Simulation summary

formula & symmetry & method & incompressibility [GPa] \\
\hline
Mg2Zn2STe3 & Pmm2 & PBEsol & 46 \\
Zr$_{2}$TiBa$_{3}$O$_{9}$ & P$\bar{3}$m1, No. 164 & MACE-MPA-0 (machine-learned potential) & 153 \\